ULi4O5 (I4/m) was studied in Boltzmann equation in r²SCAN, where its mean relative phonon linewidth at 300 K (r2SCAN) equals 11.6 %.
Within Boltzmann equation in r²SCAN, aluminate sodalite Al6Ca4O12Te is found to have a mean relative phonon linewidth at 300 K (r2SCAN) of 3.1 %.
Ba4SrO5 (I4/m) was studied in Boltzmann equation in r²SCAN, where its mean relative phonon linewidth at 300 K (r2SCAN) equals 11.7 %.